DFT results

Crystal & Space group & System & Method & Result \\
\hline
NaBi2TaO6 & R3 & +3% biaxial strain in the (10-10) plane, other dimensions held & r²SCAN & strain energy 10.09 meV atom⁻¹; average in-plane normal stress (+ tensile, − compressive) 3.394 GPa \\
LaCo2Ge2 & I4/mmm & - & HSE & V/N 16.8 Å^3/atom \\